Calculated properties

| crystal | space group | theory | remark | magnetic moment per atom [Bohr magnetons per atom] |
|---|---|---|---|---|
| AsSeI | P21/c | r²SCAN+rVV10 | - | 0.00 |
| Ba2Mn3CoAs4 | P42/mcm | r²SCAN | - | 0.00 |
| Fe2RhSi | F-43m | r²SCAN | - | 1.27 |
| GaAlTe5 | I-4 | r²SCAN | - | 0.00 |
| Nd2FeAlO6 | P21/m | r²SCAN+U | 4f moments left out | 0.00 |
| Co2F7 | Cmcm | r²SCAN+U | the magnetic order is undecided | 0.11 |
| CuFe2O2F4 | P21/c | r²SCAN+rVV10 | - | 0.00 |
| BaCuScSe3 | Cmcm | vdW-DF3-opt2 | - | 0.00 |
| Ba(OH)2·H2O | Pmc21 | GGA-PBE | - | 0.00 |
| LiMn4As3 | I-4m2 | r²SCAN | - | 0.00 |
| KY2BiS6 | Cm | HSE06+D3 | - | 0.00 |
| Rb2PtI4 | P4/mmm | HSE | - | 0.00 |
| HfFe4P12 | Im-3 | r²SCAN | - | 0.00 |
| Zr2RuCd | P4/mmm | r²SCAN | - | 0.00 |
| TaOF3 | Cmcm | r²SCAN+rVV10 | - | 0.00 |
| ErIr2In | P63/mmc | r²SCAN | 4f moments left out | 0.00 |
| RbSrCuC4 | Pmm2 | HSE | - | 0.00 |
| Ag2Te | Cmcm | GGA-PBE | - | 0.00 |
| CuAu-ordered AgInSe2 | P-4m2 | r²SCAN+rVV10 | - | 0.00 |
| MnZn2P2 | Fdd2 | r²SCAN+rVV10 | - | 0.00 |
| LaPtAlSi2 | I4mm | r²SCAN | - | 0.00 |
| CsTlF2 | C2/c | r²SCAN+rVV10 | - | 0.00 |
| NaInSe2 | R-3m | r²SCAN+rVV10 | - | 0.00 |
| LiSrAuC4 | C2 | r²SCAN | - | 0.00 |
| Ba3Ag3Sb2As | R32 | r²SCAN | - | 0.00 |
| Cu2FeTiS4 | P-4m2 | r²SCAN | - | 0.00 |
| PbIBr | Pnma | rev-vdW-DF2 | - | 0.00 |
| CaLa3As3 | R3c | r²SCAN | - | 0.00 |
| CsRbO | P21/m | r²SCAN | - | 0.00 |
| NaLiSnTe2 | P4/nmm | r²SCAN+rVV10 | - | 0.00 |
| beta-LiGaO2 | - | GGA-PBE | - | 0.00 |
| MgPd2Sn | Fm-3m | GGA-PBE | - | 0.00 |